First-principles data

Cu₂Co₂PtNi (space group P4/mmm, #123), +1% biaxial strain parallel to (001) by HSE (remark: doubtful) => volume 13 Å³/atom
B₂NP (space group I4̄2d, #122) by r²SCAN (remark: without LO-TO splitting) => highest zone-center phonon 930 cm-1
Ti10AlGa (space group C2/m) by LDA (VWN) => density of states within about 0.4 eV of the Fermi level 1.322 states/eV per atom
Ba2Ir2AgRhB4 (space group C222) by GGA-PBEsol => density of states within about 0.2 eV of the Fermi level 0.393 states/eV per atom, shear modulus (Hill average) 53.68 GPa, Young's modulus (Hill average) 134.9 GPa, Poisson's ratio (Hill average) 0.256, longitudinal speed of sound in a polycrystal 4.322 km/s, transverse speed of sound in a polycrystal 2.474 km/s
Nb₅Cu (space group Cmmm, #65) by MACE-MPA-0 (machine-learned potential) => bulk modulus 167 GPa
RbAu3Te2 (space group P-3m1) by PBEsol+D3(BJ) (remark: doubtful: it relaxed to a cell whose proportions differ from the given one's by over 8%) => calculated smallest direct gap 1.310 eV
ScInTe2 (space group R-3m) by SCAN => volume 31 Å³/atom
Sr₂MnO₃ (space group Immm, #71), fixed Sr₂CuO₃ cell by PET-OMat-S (machine-learned potential) (remark: without LO-TO splitting) => highest zone-center phonon 521 cm-1
Li₂MgPbSe₄ (space group I4̄, #82) by DFT-LDA (remark: doubtful) => electron effective mass 0.24 m_e
Ag2ZnSiS2Se2 (space group Fmm2) by GGA-PBEsol (remark: doubtful) => mean electronic relative permittivity 7.948, long-wavelength refractive index (mean over directions) 2.819
FePS (space group P2₁/c, #14) by r²SCAN => calculated smallest direct gap 0.948 eV
CsAu₂RhCl₆ (space group R3̄, #148) by MACE-MPA-0 (machine-learned potential) => lowest optical phonon at the zone centre (negative if imaginary) 25.57 cm⁻¹